Computed values

Q: What does r²SCAN+rVV10 give for a (001) superlattice of rutile TiO2 and HfO2 (2 and 1 cation planes in turn, stress-free, space group P21/c, the ideal rutile cell's axes a ≤ b) (remark: this method missed its lab check; the rutile cell can't hold a distortion that may lower it; functionals give different space groups; undoped rutile TiO2 comes out much too soft)?
A: The frequency of the a-polarised soft phonon is 155 1/cm, the ω_soft (E ∥ b) is 149 1/cm, the soft phonon frequency for polarization along c is 189 1/cm, the soft-mode fraction of the ionic dielectric tensor component ε_ion,aa is 0.78, the b-axis soft-mode contribution normalized to the b-axis ionic dielectric constant is 0.80 and the Δε_soft/ε_ion along c is 0.68.

Q: What does DFT-LDA give for the perovskite compound BaCeO3 (SG Pnma, σij = 0, pseudocubic a ≤ b ≤ c) (remark: the same calculation in r2SCAN+rVV10 missed its lab check)?
A: The frequency of the a-polarised soft phonon is 92 1/cm, the ω_soft (E ∥ b) is 113 1/cm, the soft phonon frequency for polarization along c is 113 1/cm, the soft-mode fraction of the ionic dielectric tensor component ε_ion,aa is 0.10, the b-axis soft-mode contribution normalized to the b-axis ionic dielectric constant is 0.15 and the Δε_soft/ε_ion along c is 0.15.

Q: What does DFT-LDA give for rock-salt MgO with 6 Be for Mg in 16 formula units (one quasi-random cell, stress-free, space group P1, pseudocubic axes a ≤ b ≤ c) (remark: the same calculation in r2SCAN+rVV10 missed its lab check; the rock-salt cell is probably only metastable; the rock-salt cell is far from its ideal form)?
A: The frequency of the a-polarised soft phonon is 75 1/cm, the ω_soft (E ∥ b) is 508 1/cm, the soft phonon frequency for polarization along c is 251 1/cm, the soft-mode fraction of the ionic dielectric tensor component ε_ion,aa is 0.38, the b-axis soft-mode contribution normalized to the b-axis ionic dielectric constant is 0.07 and the Δε_soft/ε_ion along c is 0.13.

Task: estimate the DFT-LDA result for the anatase polymorph of TiO2 with 1 O-site vacancy and substitution of 2 Ti by Al per 8 formula units (lowest arrangement found, (001) film at 0% biaxial strain, space group P-1, the ideal anatase cell's axes a ≤ b) (remark: the same calculation in r2SCAN+rVV10 missed its lab check; the anatase cell is partly reconstructed; its symmetry isn't settled; r2SCAN+rVV10 missed a lab check of how strain shifts anatase's soft mode).
Answer: frequency of the a-polarised soft phonon 17 1/cm, ω_soft (E ∥ b) 127 1/cm, soft phonon frequency for polarization along c 91 1/cm, soft-mode fraction of the ionic dielectric tensor component ε_ion,aa 0.11, b-axis soft-mode contribution normalized to the b-axis ionic dielectric constant 0.12 and Δε_soft/ε_ion along c 0.12

Task: estimate the GGA-PBEsol result for the perovskite compound SrTiO3 ((111) film at 0% biaxial strain, space group Cc, pseudocubic axes a ≤ b ≤ c) (remark: the same calculation in r2SCAN+rVV10 missed its lab check; functionals disagree on whether it's polar; the cell is polar, so this may be a frozen ferroelectric's response; its symmetry isn't settled; r2SCAN+rVV10 missed a lab check of how strain shifts anatase's soft mode; omits the quantum motion that keeps real SrTiO3 non-polar).
Answer: frequency of the a-polarised soft phonon 25 1/cm, ω_soft (E ∥ b) 23 1/cm, soft phonon frequency for polarization along c 23 1/cm, soft-mode fraction of the ionic dielectric tensor component ε_ion,aa 0.29, b-axis soft-mode contribution normalized to the b-axis ionic dielectric constant 0.15 and Δε_soft/ε_ion along c 0.39

Q: What does GGA-PBEsol give for a coherent, periodic multilayer of rock-salt-type MgO and CaO with layers parallel to (111) (1/1 cation-layer stacking, stress-free, R-3m symmetry, apc ≤ bpc ≤ cpc) (remark: the same calculation in r2SCAN+rVV10 missed its lab check)?
A: The frequency of the a-polarised soft phonon is 316 1/cm, the ω_soft (E ∥ b) is 316 1/cm, the soft phonon frequency for polarization along c is 316 1/cm, the soft-mode fraction of the ionic dielectric tensor component ε_ion,aa is 0.66, the b-axis soft-mode contribution normalized to the b-axis ionic dielectric constant is 0.66 and the Δε_soft/ε_ion along c is 0.66.

Q: What does DFT-LDA give for anatase-type TiO2 with Ti-site co-doping by 2 Sc and 1 Mo per 16 formula units (most stable of the configurations tested, unstressed P-4m2 structure, axes as in ideal anatase with a ≤ b) (remark: the same calculation in r2SCAN+rVV10 missed its lab check; the soft mode is very sensitive to the pseudopotentials)?
A: The frequency of the a-polarised soft phonon is 84 1/cm, the ω_soft (E ∥ b) is 84 1/cm, the soft phonon frequency for polarization along c is 340 1/cm, the soft-mode fraction of the ionic dielectric tensor component ε_ion,aa is 0.14, the b-axis soft-mode contribution normalized to the b-axis ionic dielectric constant is 0.14 and the Δε_soft/ε_ion along c is 0.53.

Q: What does DFT-LDA give for the anatase polymorph of TiO2 with 1 O-site vacancy and substitution of 2 Ti by Y per 8 formula units (most stable of the configurations tested, unstressed, P1 space group, axes in the ideal anatase setting with a ≤ b) (remark: the same calculation in r2SCAN+rVV10 missed its lab check; the anatase cell is probably only metastable; the anatase cell is partly reconstructed)?
A: The frequency of the a-polarised soft phonon is 327 1/cm, the ω_soft (E ∥ b) is 127 1/cm, the soft phonon frequency for polarization along c is 342 1/cm, the soft-mode fraction of the ionic dielectric tensor component ε_ion,aa is 0.10, the b-axis soft-mode contribution normalized to the b-axis ionic dielectric constant is 0.18 and the Δε_soft/ε_ion along c is 0.11.

Task: estimate the GGA-PBEsol result for the perovskite compound CaTiO3 (biaxially strained (110) film, ε = -2%, Pnma structure, pseudocubic axes apc ≤ bpc) (remark: the same calculation in r2SCAN+rVV10 missed its lab check; r2SCAN+rVV10 missed a lab check of how strain shifts anatase's soft mode).
Answer: frequency of the a-polarised soft phonon 33 1/cm, ω_soft (E ∥ b) 33 1/cm, soft phonon frequency for polarization along c 65 1/cm, soft-mode fraction of the ionic dielectric tensor component ε_ion,aa 0.58, b-axis soft-mode contribution normalized to the b-axis ionic dielectric constant 0.58 and Δε_soft/ε_ion along c 0.11

Task: estimate the r²SCAN+rVV10 result for a perovskite cell of 8 SrTiO3 units with 4 of its strontium atoms replaced by barium (one quasi-random cell, (111) film at +2% biaxial strain, space group Cc, pseudocubic axes a ≤ b ≤ c) (remark: this method missed its lab check; for one orientation of the dopants; the cell is polar, so this may be a frozen ferroelectric's response; r2SCAN+rVV10 missed a lab check of how strain shifts anatase's soft mode; omits the quantum motion that keeps real SrTiO3 non-polar).
Answer: frequency of the a-polarised soft phonon 150 1/cm, ω_soft (E ∥ b) 139 1/cm, soft phonon frequency for polarization along c 139 1/cm, soft-mode fraction of the ionic dielectric tensor component ε_ion,aa 0.16, b-axis soft-mode contribution normalized to the b-axis ionic dielectric constant 0.21 and Δε_soft/ε_ion along c 0.21

Q: What does r²SCAN+rVV10 give for Ruddlesden-Popper Sr5Ti4O13 ((001) film clamped to the lattice of SrMoO3, space group Cmc21, the ideal Ruddlesden-Popper cell's axes a ≤ b) (remark: this method missed its lab check; the cell is polar, so this may be a frozen ferroelectric's response; r2SCAN+rVV10 missed a lab check of how strain shifts anatase's soft mode)?
A: The frequency of the a-polarised soft phonon is 116 1/cm, the ω_soft (E ∥ b) is 116 1/cm, the soft phonon frequency for polarization along c is 173 1/cm, the soft-mode fraction of the ionic dielectric tensor component ε_ion,aa is 0.40, the b-axis soft-mode contribution normalized to the b-axis ionic dielectric constant is 0.40 and the Δε_soft/ε_ion along c is 0.20.

Q: What does DFT-LDA give for Ge-substituted anatase TiO2 (1 Ge on Ti sites per 16 formula units) (P-4m2, stress-free, parent anatase axes with a ≤ b) (remark: the same calculation in r2SCAN+rVV10 missed its lab check)?
A: The frequency of the a-polarised soft phonon is 252 1/cm, the ω_soft (E ∥ b) is 252 1/cm, the soft phonon frequency for polarization along c is 343 1/cm, the soft-mode fraction of the ionic dielectric tensor component ε_ion,aa is 0.56, the b-axis soft-mode contribution normalized to the b-axis ionic dielectric constant is 0.56 and the Δε_soft/ε_ion along c is 0.18.

Q: What does r²SCAN+rVV10 give for a (110) superlattice of perovskite SrTiO3 and BaZrO3 (2 and 2 cation planes in turn, stress-free, space group P2, pseudocubic axes a ≤ b) (remark: this method missed its lab check; the cell is polar, so this may be a frozen ferroelectric's response; its symmetry isn't settled; omits the quantum motion that keeps real SrTiO3 non-polar)?
A: The frequency of the a-polarised soft phonon is 131 1/cm, the ω_soft (E ∥ b) is 38 1/cm, the soft phonon frequency for polarization along c is 131 1/cm, the soft-mode fraction of the ionic dielectric tensor component ε_ion,aa is 0.16, the b-axis soft-mode contribution normalized to the b-axis ionic dielectric constant is 0.15 and the Δε_soft/ε_ion along c is 0.33.

Task: estimate the DFT-LDA result for a perovskite cell of 8 SrTiO3 units with 4 of its strontium atoms replaced by calcium (single quasirandom Pm structure, (110) thin film at a biaxial misfit strain of -2%, pseudocubic lattice parameters a ≤ b) (remark: the same calculation in r2SCAN+rVV10 missed its lab check; the perovskite cell's tilts and polarity may come from its cation order; for one orientation of the dopants; the cell is polar, so this may be a frozen ferroelectric's response; r2SCAN+rVV10 missed a lab check of how strain shifts anatase's soft mode; omits the quantum motion that keeps real SrTiO3 non-polar).
Answer: frequency of the a-polarised soft phonon 61 1/cm, ω_soft (E ∥ b) 61 1/cm, soft phonon frequency for polarization along c 123 1/cm, soft-mode fraction of the ionic dielectric tensor component ε_ion,aa 0.13, b-axis soft-mode contribution normalized to the b-axis ionic dielectric constant 0.18 and Δε_soft/ε_ion along c 0.10

Task: estimate the r²SCAN+rVV10 result for a (100) superlattice of rutile TiO2 and GeO2 (1 and 1 cation planes in turn, stress-free, space group Cmmm, the ideal rutile cell's axes) (remark: this method missed its lab check; undoped rutile TiO2 comes out much too soft).
Answer: frequency of the a-polarised soft phonon 247 1/cm, ω_soft (E ∥ b) 247 1/cm, soft phonon frequency for polarization along c 125 1/cm, soft-mode fraction of the ionic dielectric tensor component ε_ion,aa 0.55, b-axis soft-mode contribution normalized to the b-axis ionic dielectric constant 0.55 and Δε_soft/ε_ion along c 0.75

Q: What does r²SCAN+rVV10 give for rutile TiO2 with 2 Sc for Ti and 1 O vacancy in 8 formula units (lowest arrangement found, stress-free, space group Imm2, the ideal rutile cell's axes a ≤ b) (remark: this method missed its lab check; undoped rutile TiO2 comes out much too soft)?
A: The frequency of the a-polarised soft phonon is 223 1/cm, the ω_soft (E ∥ b) is 223 1/cm, the soft phonon frequency for polarization along c is 267 1/cm, the soft-mode fraction of the ionic dielectric tensor component ε_ion,aa is 0.51, the b-axis soft-mode contribution normalized to the b-axis ionic dielectric constant is 0.51 and the Δε_soft/ε_ion along c is 0.41.